According to DFT-PBEsol, the band of the antisymmetric Si-O stretch of OH bonded to Si (mixed with the bend of OH bonded to Si; 2 modes per cell) at the reacting site before the step O-H* + HfCl4 → O-HfCl3* + HCl on α-quartz SiO₂(0001) (9.7 geminal silanols nm⁻²) (1.4 nm² cell) (remark: such values missed their lab check in r2SCAN+rVV10) has an intensity-weighted harmonic frequency ΣI_iω_i/ΣI_i of 948 cm⁻¹.
At the DFT-PBEsol level, the band of the rock of CH3 bonded to C (the higher in wavenumber of 2 such; 2 modes per cell) at the reacting site after the step Ru(dmbd)(CO)3 → Ru(dmbd)(CO)2* + CO (dmbd = 2,3-dimethylbutadiene) on (0001)-oriented β-Si₃N₄ with 6.0 NH₂ and 6.0 NH surface species per nm² (1.5 nm² cell) (remark: such values missed their lab check in r2SCAN+rVV10; the product may have lower forms) shows an intensity-weighted harmonic frequency ΣI_iω_i/ΣI_i of 1003 cm⁻¹.
At the rev-vdW-DF2 level, the band of the antisymmetric Si-C stretch of CH3 bonded to Si (mixed with the rock of CH3 bonded to Si; 2 modes per cell) at the reacting site after the step O-H* + SiMe3(NMe2) → O-SiMe3* + HNMe2 on Si(111) slab bearing a single chemisorbed OH on every top-layer atom (1.2 nm² cell) (remark: an idealized termination; the product may have lower forms) shows an intensity-weighted harmonic frequency ΣI_iω_i/ΣI_i of 675 cm⁻¹.
According to r2SCAN+rVV10, the band of the bend of CH bonded to two C and Ru (mixed with the C-C stretch of CH bonded to two C and Ru; the 2nd highest in wavenumber of 4 such; 2 modes per cell) at the reacting site after the step O-H* + Ru(EtCp)(dmpd) → O-Ru(EtCp)* + Hdmpd (dmpd = 2,4-dimethylpentadienyl) on hydroxylated m-HfO₂(1̄11) with 2.3 terminal and 2.3 bridging OH groups per nm² (1.3 nm² cell) (remark: such values missed their lab check in r2SCAN+rVV10; the product may have lower forms) has an intensity-weighted harmonic frequency ΣI_iω_i/ΣI_i of 1222 cm⁻¹.